DFT results

InGaAs2(100) slab (Pmn21, No. 31), 16.5 Å film | DFT-r2SCAN | surface energy σ 0.50 J/m^2